Calculated properties

Calculations on the reaction MoCl5 → MoCl4* + Cl* at a full inhibitor layer of trimethoxy(propyl)silane (bound by Si(nPr)(OMe)3 → SiC5H13O2* + CH2O* + ½ H2; 2.0 per nm²) on clean Mo(110) (1.54 nm² cell, gas at 10 Pa) with transition-state theory on rev-vdW-DF2//r2SCAN+rVV10 (remark: not checked against measurements; an upper limit; the adsorbed precursor is ionized, so this holds only at about one per cell; the inhibitors move aside, over an unknown barrier; with estimated vibrations) yield a log10(net TOF / s⁻¹) at 250 °C, without competing reactions of 4.1, a log10(net TOF / s⁻¹) at 400 °C, without competing reactions of 4.1 and a log10(net TOF / s⁻¹) at 550 °C, without competing reactions of 4.0.
Calculations on the etch step (*O)2SiF2 + HBr(g) → (*O)SiBrF2 + *OH (HBr breaking the Si-O back bond; once the site has reacted with 1 HF) on α-cristobalite SiO2(101) with 4.9 single silanols per nm² (1.63 nm² cell) with rev-vdW-DF2//r2SCAN+rVV10 (remark: not checked against measurements) yield an E_ads of the reactant (negative if bound) of -0.40 eV, an energy of the product state with respect to the non-interacting reactants of 0.26 eV and a product energy relative to the separated reactants at the best site found of 0.08 eV.
Calculations on the band of the Si-H stretch of SiH bonded to three Si (one mode per cell) at the reacting site after the step Si-H* + MoO2Cl2 → Si-MoO2Cl* + HCl on hydrogen-terminated silicon (100)-(2×1) with one hydrogen atom at each end of every dimer (1.2 nm² cell) with DFT-PBEsol (remark: the product may have lower forms) yield a ν̃_harm of 2115 cm⁻¹.
Calculations on substitutional F on the O site in monoclinic ZrO2 (threefold O site, charge +1, no free-carrier scattering, 1e20 defects/cm³, averaged over directions) with HSE06 (partly with r2SCAN force constants) + T-matrix and Boltzmann transport (remark: the same calculation in r2SCAN missed its lab check on dopants that give free carriers; the defect's scattering is probably a little low; the host's anharmonic force constants fit less well than usual) yield a phonon thermal conductivity at 300 K with defect-induced force-constant changes but no mass difference of 10.8 W/m-K.
Calculations on Cl substituting for Al at the coincidence interface of RuAl(110) with Ti-terminated TiN(111) (one solute atom per 1.64 nm², matched at 13:21 surface cells, rotated by 11.3°, TiN strained by 1.7% and -1.2%) with DFT-r2SCAN (remark: this method missed its lab check; an idealized interface, with no sites tried inside the TiN; a lower, rearranged form isn't counted; the conductor would break within itself first) yield a ΔW_sep per solute atom (Rice-Wang), solute on the RuAl fracture surface, negative for embrittlement of -2.27 eV and a segregation-induced change in W_sep per unit area (solute staying on the RuAl fracture surface) of -0.22 J m-2.
With r2SCAN with spin–orbit coupling, we obtain for CaZn5 (space group P6/mmm) (remark: not checked against measurements) an A_FS (sum of spin-up and spin-down) of 25.4 Å⁻², an average carrier speed at the Fermi level of 9.70 ×10⁵ m/s and a g(E_F), electronic density of states per atom at the Fermi level of 0.307 states/(eV atom).
Calculations on gaseous InMe2(PH3)⁻ (singlet, in loosely held pieces, anion of: dimethyl(phosphine)indium) with ωB97X-D3(BJ) yield a Hirshfeld charge of the indium atom of -0.17 e.
With HSE06 (partly with r2SCAN force constants) + T-matrix and Boltzmann transport, we obtain for substitutional Sb on the B site in zinc-blende BAs (neutral) (remark: the same calculation in r2SCAN missed its lab check; rough, as its electronic state depends on the k-points; rough, as an atom is too loosely held to be harmonic; the force constants are rough) a κ_L at 300 K with 1 × 10¹⁷ defects/cm³ of 1580 W/m-K, a κ_lat(300 K) at a defect concentration of 1×10¹⁸ cm⁻³ of 1260 W/m-K, a lattice thermal conductivity (LTC) with 1 × 10^19 defects/cm^3 at T = 300 K of 474 W/m-K and a κ_latt(300 K) at a defect concentration of 1×10²⁰ cm⁻³ of 91.4 W/m-K.
Calculations on the P atom at the [1-100]-axis symmetric tilt grain boundary on the (11-22) plane of hcp Ru (one solute atom per 0.95 nm²) with DFT-r2SCAN (remark: not checked against measurements; the host has moments that may be an artifact) yield a surface segregation energy from a substitutional site in bulk Ru, solute at its most stable site on either fracture surface (negative if bound) of -3.21 eV.
With ωB97M-V//ωB97X-D3(BJ), we obtain for the gas-phase dissociation NbI2⁻ → NbI + I⁻ (remark: not checked against measurements) a reaction energy for dissociation at 0 K of 2.49 eV.
With DFT-HSE06, we obtain for substitutional Ta on the B site in BN (space group F-43m, no. 216) an emission linewidth at 300 K for electron capture by the +2 charge state of 0.60 eV.
Calculations on gaseous MoCl3(NH2) (name: amidotrichloromolybdenum) with ωB97X-D3(BJ) yield a net spin population on the amido moiety in the Hirshfeld scheme of 0.07.
Calculations on layered hexagonal (held flat) GaN with Sc on 29.2% of the cation sites (stress-free, one quasi-random Ga34Sc14N48 cell) with DFT-r2SCAN (remark: the same calculation in HSE06 missed its lab check) yield a calculated VBM–CBM gap (counting any defect levels) of 2.08 eV.
Calculations on C in an interstitial position in NiAl (space group Pm-3m, no. 221) (most stable site, C next to 2 Ni and 4 Al, C taken from diamond) with DFT-r2SCAN (remark: not checked against measurements) yield a heat of solution without zero-point correction of 3.12 eV.
With r2SCAN with semicore states, we obtain for a Ga atom (bonded to 6 O at 1.94 to 2.15 Å) in amorphous In-Ga-Zn oxide (In:Ga:Zn = 4:1:1) (defect-free, quenched sample 4) (remark: such values missed their lab check; a learned potential made the glass) a gallium-71 quadrupolar coupling C_Q of 14.5 MHz.
Calculations on the gas-phase reaction AlMe2(NiPr2) → AlMe2(NHiPr) + propene with CCSD(T)//PBE0-D3(BJ) (remark: not checked against measurements) yield an enthalpy of activation, ΔH‡, at T = 298 K for one step of 281.9 kJ/mol.
With DFT-r2SCAN, we obtain for an In atom (bonded to 5 O; 2.94 Å from the defect) at interstitial H (charge +1; as a hydroxyl; nearest metals Ga at 2.4 Å, In at 2.6 Å, In at 2.9 Å, Zn at 3.0 Å and Ga at 3.1 Å) in amorphous mixed oxide of indium, gallium and zinc in the atomic proportions 2:3:1 (remark: such values missed their lab check, which had only other elements; a learned potential made the glass; includes a lasting rearrangement of the glass) a ¹¹⁵In quadrupolar coupling constant C_Q of 235 MHz and an electric field gradient asymmetry parameter of 0.88.
Calculations on the conversion of [Zr(OH)4(H2O)2] to [Zr(C3H4O3)(OH)2(H2O)3] in water with uptake of C3H6O3 and release of H2O (ligand, in any protonation state: L-lactate) with r2SCAN-D4/SMD//B3LYP-D4 with no outer waters (remark: not checked against measurements, and ωB97M-V/SMD's mean absolute error on binding constants is 8.1 log units) yield a logarithm of the equilibrium constant (log_10 K) at 25 °C of 5.8.
Calculations on an O atom (bonded to 1 In, 1 Ga and 2 Zn; 2.84 Å from the defect) at an O vacancy holding two H (charge 0; as two H on metals; the missing O was bonded to 1 In, 1 Ga and 2 Zn; nearest metals Ga at 1.9 Å, Zn at 2.1 Å, Zn at 3.1 Å, In at 3.3 Å and In at 3.4 Å) in a-InGaZnO4 obtained at a quenching rate of 270 K ps⁻¹ with HSE06 on r2SCAN geometries (remark: such values missed their lab check; a learned potential made the glass; includes a lasting rearrangement of the glass) yield a nuclear quadrupole coupling constant C_Q of ¹⁷O of 3.03 MHz.
With PBE0-D3(BJ), we obtain for the gas-phase reaction W(O)Et4 → W(O)Et3 + Et a r(W-C), leaving ligand, reactant geometry of 2.199 Å, a total Wiberg-Mayer bond index to the leaving ligand of 0.74, a relaxed force constant of the breaking bond of 188 N/m, a Bader charge of the leaving ligand in the reactant of -0.37 e and an electronic dissociation energy with fragments kept at their geometries in the reactant of 291 kJ/mol.
With r2SCAN-D4//ωB97X-D3(BJ), we obtain for the gas-phase ion-pair formation e⁻ + GaMe3(C2H4) → GaMe2(C2H4)⁺ + CH3⁻ + e⁻ (remark: not checked against measurements) a minimum energy thermochemically required for the reaction at 0 K of 8.57 eV.
Calculations on a large monolayer-high island on the (100) surface of Rh (space group Fm-3m, no. 225) (unreconstructed, Wulff shape at 0 K from the step along [010] and the step along [011]) with r2SCAN+rVV10 on rescaled PBEsol geometries (remark: this method missed its lab check; run without spin, though a magnetic state lies lower) yield a ratio of maximum to minimum island width of 1.41, a fraction of the island perimeter made up of steps along [010] of 0.0 % and a fraction of the island perimeter made up of steps along [011] of 100 %.
With HSE06 on r2SCAN geometries, we obtain for a Zn atom (bonded to 4 O; 3.92 Å from the defect) at interstitial H (charge -1; as a hydroxyl; nearest metals Ga at 2.3 Å, Zn at 2.5 Å, In at 2.7 Å, In at 2.8 Å and Zn at 2.8 Å) in amorphous mixed oxide of indium, gallium and zinc in the atomic proportions 2:1:1 (remark: such values missed their lab check; a learned potential made the glass; it may ionize in a larger cell; metals trap two of the electrons, and in HSE06 such forms are almost never as stable as charge +1; includes a lasting rearrangement of the glass) a ⁶⁷Zn C_Q of -12.8 MHz.
With CCSD(T)//ωB97X-D3(BJ), we obtain for the WCl4⁻ + Cl dissociation channel of electron attachment to an isolated WCl5 molecule (remark: not checked against measurements; a large triples correction) a minimum energy thermochemically required for the reaction at 0 K of 0.47 eV.
With DFT-HSE06, we obtain for a Ga dangling bond with two As and one O back-bond near the Al2O3/cation-terminated In0.5Ga0.5As(001) interface (0.5 Å into the In0.5Ga0.5As from interface 2, the lower cation-terminated (001) face of In0.5Ga0.5As against Al2O3, total charge 0, reaction: Ga• + H2O → Ga-OH + H) (remark: one path at one site in one model; the released atom ends up bonded, not free; the products have a lower arrangement; not checked against measurements) a formation energy of the final state from the neutral dangling bond and gas-phase H2O of 0.46 eV.
With PBEsol on r2SCAN+rVV10 geometries, we obtain for a free-standing (111) film of 2 cation layers cut from polar orthorhombic (Pca21) HfO2 (polar axis c, with 1 × (OH⁻ added on the positive face and H⁺ added on the negative face) per 45 Å² cell) (remark: not checked against measurements; sensitive to the arrangement of H) a vacuum level on the side the polarization points toward minus that on the opposite side of 0.72 eV.
With PBE0-D3(BJ)/SMD//B3LYP-D4 with no outer waters, we obtain for the aqueous conversion of [La(OH)4(H2O)]⁻ (distorted trigonal bipyramidal, singlet) to [La(OH)4]⁻ (tetrahedral, singlet) (balanced by liquid water) (remark: not checked against measurements) a ΔG° at 25 °C of -3.2 kJ/mol.
Calculations on hydrogen interstitial (H_i) in amorphous In-Ga oxide with In:Ga = 3:1 with HSE06 (relaxed in HSE06) (remark: a learned potential made the glass; probably too shallow; leaves out levels buried in the valence band; some of its traps are shallow in r2SCAN, and may ionise in a larger cell) yield a σ(occupied KS H level) over sites, q = -1 of 0.23 eV.
Calculations on an extra N atom in amorphous WSi2 (mean over cells, most stable site half filled in equilibrium with ideal N2 gas) with PBEsol on rescaled r2SCAN geometries (remark: not checked against measurements; a learned potential made the glass) yield a log₁₀[p_gas(25 °C)/bar] of -20.5, a log₁₀[p_gas(100 °C)/bar] of -14.5 and a log₁₀[p_gas(400 °C)/bar] of -3.9.
Calculations on the Rh vacancy on the Rh/Si-terminated (101) surface of MnP-type RhSi (top atoms shifted to the lowest form found in the cut's own cell) with DFT-r2SCAN (remark: not checked against measurements; a lower path may exist) yield an effective attempt frequency ν* (Vineyard) for migration across [010] of 94 THz and a magnitude of the imaginary frequency at the saddle point, across [010] of 2.3 THz.
Calculations on interstitial B solute at the Σ9 symmetric tilt grain boundary with boundary plane (221) and tilt axis [1-10] in the CsCl-type phase of RuAl (3.75 solute atoms per nm²) with r2SCAN + Landauer transport (remark: this method missed its lab check on pure metals' clean boundaries; may not be converged) yield a solute-induced increase in specific grain boundary resistance of 0.311 fΩ m², an area-normalized resistance of 1.16 fΩ m², a mean reflection coefficient for electrons of 61.6 % and an area-normalised Landauer conductance, G/A of 0.5301 ×10¹⁵ S/m².
Calculations on the Rh⁻ + Br channel of DEA to gaseous RhBr with CCSD(T)//ωB97X-D3(BJ) (remark: not checked against measurements; includes a large, rough spin-orbit shift; an atom's spin-orbit lowering may be too small) yield a minimum energy thermochemically required for the reaction at 0 K of 1.89 eV.